Task: estimate the r2SCAN+rVV10 result for W<sub>2</sub>SSe<sub>3</sub> in P-1, No. 2.
Answer: energy of formation -0.60 eV/atom

Task: estimate the HSE06 hybrid DFT result for Cu2MgSiSeSTe2 in Cm.
Answer: calculated band gap 1.54 eV

Q: What does BLYP give for Ca<sub>2</sub>PtAuN in P4/mmm, No. 123?
A: The volume is 20.6 Å³/atom.

Q: What does DFT (PBEsol) give for HfScAu8Zn2 in P-1 (at 1.5 GPa) (remark: without LO-TO splitting)?
A: The top optical phonon is 240 cm-1.